First-principles data

Crystal	Case	Functional	Strain energy per atom [meV atom⁻¹]	Mean in-plane stress σ<sub>∥</sub> (positive = tensile) [GPa]
c-boron nitride	ε<sub>biax</sub> = +2% in the (001) plane, all other strains zero	DFT-PBE	13.24	17.55